O/TiN(100) with 22.4 O atoms nm⁻² adsorbed on the originally clean surface, removal of one surface atom as TiO2(g), 0.71 nm² supercell by RPBE//r²SCAN+rVV10 (remark: not checked against measurements; a rebuilt layer, which a real surface needn't reach; an upper bound; the slab may be too thin) => removal energy at the easiest site found, with any ligands taken from the surface 5.29 eV
rearranged OH-bearing amorphous InGaZnO4 surface at an adsorbed HCl coverage of 1.7 nm⁻², removal of one surface atom as ZnCl2(g), 1.16 nm² supercell by RPBE//r²SCAN+rVV10 (remark: not checked against measurements; a rebuilt layer, which a real surface needn't reach; an upper bound; one patch of a glass that a learned potential made) => removal energy at the easiest site found, with any ligands taken from the surface 2.73 eV
initially bare Al(110), after adsorbing 26.7 H per nm², removal of one surface atom as Al(g), 0.90 nm² cell by r²SCAN+rVV10 (remark: not checked against measurements; a rebuilt layer, which a real surface needn't reach; an upper bound) => removal energy at the easiest site found, with any ligands taken from the surface 3.62 eV
hydroxylated monoclinic HfO2(-111), with 2.3 terminal OH and 2.3 bridging OH per nm², after adsorbing 6.1 HF per nm², removal of one surface atom as HfF4(g), 1.31 nm² cell by RPBE//r²SCAN+rVV10 (remark: not checked against measurements; a rebuilt layer, which a real surface needn't reach; an upper bound) => removal energy at the easiest site found, with any ligands taken from the surface 3.46 eV
Si(100)-(2×1), with one H on each dimer atom, after replacing 5.1 H per nm² by I, removal of one surface atom as SiI2(g), 1.18 nm² cell by HSE06//r²SCAN+rVV10 (remark: not checked against measurements; an upper bound) => removal energy at the easiest site found, with any ligands taken from the surface 5.21 eV
N-adsorbed Ge(100) (θ = 9.4 N/nm², clean starting surface: p(2×2), buckled dimers), removal of one surface atom as Ge(g), 1.28 nm² supercell by HSE06//r²SCAN+rVV10 (remark: not checked against measurements; a rebuilt layer, which a real surface needn't reach; an upper bound) => removal energy at the easiest site found, with any ligands taken from the surface 5.59 eV
H adsorbed on clean Cu(111), coverage 9.1 nm⁻², removal of one surface atom as Cu(g), 0.66 nm² supercell by r²SCAN+rVV10 (remark: not checked against measurements; an upper bound) => removal energy at the easiest site found, with any ligands taken from the surface 5.21 eV
rearranged form of fluorinated wurtzite ZnO(10-10), with F, after adsorbing 6.0 HF per nm², removal of one surface atom as H2O(g), 1.34 nm² cell by HSE06//r²SCAN+rVV10 (remark: not checked against measurements; a rebuilt layer, which a real surface needn't reach; an upper bound) => removal energy at the easiest site found, with any ligands taken from the surface 1.93 eV